With DFT (PBEsol), we obtain for the (111) surface of vacancy-ordered double perovskite Rb2SnBr6 in Fm-3m (12.3 Å film) a calculated E_gap of 1.38 eV.